DFT results

crystal & symmetry & method & remark & highest phonon wavenumber at q = 0 (without LO–TO splitting) [cm⁻¹] \\
\hline
PdMnBi₂O₆ & R3, no. 146 & r²SCAN+U & without LO-TO splitting & 534 \\
kesterite SnBeCu₂Se₄ & - & r2SCAN & without LO-TO splitting & 456 \\
RhNbSi & Pnma, no. 62 & r2SCAN & without LO-TO splitting & 413 \\
Nd2CoPtO6 & P21/c & r²SCAN+U & without LO-TO splitting & 618 \\
TaCuBa₂O₆ & Fm3̄m, no. 225 & r2SCAN & without LO-TO splitting & 754 \\
Sr₃BaS₄ & P4/mmm, no. 123 & r²SCAN+rVV10 & without LO-TO splitting & 259 \\
Ca₂SrS₃ & P3̄m1, no. 164 & r2SCAN & without LO-TO splitting & 312 \\
PbZrO3 & Cm & r2SCAN & without LO-TO splitting & 758 \\
SmKP₄O₁₂ & C2/c, no. 15 & r2SCAN & without LO-TO splitting & 1353 \\
AgP₃S₆ & P2/c, no. 13 & r²SCAN+rVV10 & has imaginary modes; without LO-TO splitting & 655 \\
AgYP₂Se₆ & P3̄1c, no. 163 & r²SCAN+rVV10 & without LO-TO splitting & 470 \\
Bi₆HfO₁₆P₂ & C2, no. 5 & r2SCAN & without LO-TO splitting & 1118 \\